Simulation summary

At the DFT (LDA) level, Ba1 Bi2 Sn2 (P-3m1, No. 164) (remark: doubtful) shows a density of states within about 0.2 eV of the Fermi level of 0.496 states/eV per atom.
According to RPBE, Al2 O6 Sr1 Ti1 (I-42m, No. 121) has a volume of 10.5 Å³/atom.
At the DFT-PBEsol level, Ba1 Ge1 O6 Sr1 Zr1 (F-43m, No. 216) (lattice parameters set to BaSrZrSnO₆ values) shows a mean electron effective mass of 0.43 m_e.
At the DFT-PBE level, In1 Mg4 Nb1 O8 (I-4, No. 82) shows a theoretical smallest direct gap of 2.683 eV.
According to LAK, NiCu (Pm-3m) has a mean Fermi velocity of 3.321 10⁵ m/s and a largest spin moment on one atom of 0.457 μB.
At the DFT-PBEsol level, InBP2 (P-4m2) shows a shear modulus (Hill average) of 55.69 GPa, a Young's modulus (Hill average) of 141.1 GPa, an elastic constant C11 of 177.5 GPa, an elastic constant C12 of 39.40 GPa, an elastic constant C13 of 70.27 GPa and an elastic constant C33 of 201.3 GPa.
At the vdW-DF2 level, Al1 Ga3 N6 Sc2 (P3m1, No. 156) (+2% strain along [0001], no Poisson relaxation) shows a theoretical smallest direct gap of 1.686 eV.
At the GFN1-xTB (tight binding) level, a sheet of NbWS4 (+2.4% biaxial strain in its plane) shows a lowest optical phonon at the zone centre (negative if imaginary) of 100.7 cm⁻¹.
At the DFT-PBE level, ordered PbSe₀.₅S₀.₅ (P4/mmm, No. 123) (+2.4% strain along [001], no Poisson relaxation) shows an energy relative to the unstrained cell of 5.415 meV/atom and a uniaxial stress, positive in tension of 2.441 GPa.
According to DFT-PBE, an ultrathin sheet of ordered Hf₀.₅Zr₀.₅O₂ (uniaxially strained in-plane by +2%, normal to a shortest lattice vector, remaining dimensions unchanged) has an ionization energy of 7.71 eV.
At the MACE-MPA-0 (machine-learned potential) level, Al1 Cd2 Ga1 O8 Sc2 (Pm, No. 6) shows a lowest optical phonon at the zone centre (negative if imaginary) of 65.48 cm⁻¹.
According to PBE+D3(BJ), Li₂TeO₃ (lithium tellurite) (C2/c, No. 15) (-1.2% equibiaxial strain in (001)) (remark: doubtful) has a hole mass (harmonic mean over directions) of 2.774 m_e.
At the DFT-r2SCAN level, B33 ZrNi (Cmcm, No. 63) shows a density of states within about 0.2 eV of the Fermi level of 0.563 states/eV per atom, a mean Fermi velocity of 3.549 10⁵ m/s and a melting point of 1529 K. Experiment gives ZrNi (Cmcm) a melting point of 1533 K (B33 (CrB type)).
According to DFT (LDA), GaAlPSb (Pmm2) (remark: without LO-TO splitting) has a highest zone-center phonon frequency of 405 cm-1.
According to DFT (LDA), ZrSiS (zirconium silicon sulfide) (P4/nmm, No. 129) (+1% equibiaxial strain in (001)) has a lowest optical phonon at the zone centre (negative if imaginary) of 132.7 cm⁻¹.
At the DFT-PBE level, cubic lead titanate (Pm-3m, No. 221) (remark: without LO-TO splitting) shows a highest zone-center phonon frequency of 462 cm-1. When PbTiO3 (tetragonal, P4mm) is measured, the highest zone-centre phonon is 794 cm⁻¹ (single crystal, A1(LO3) mode, Raman).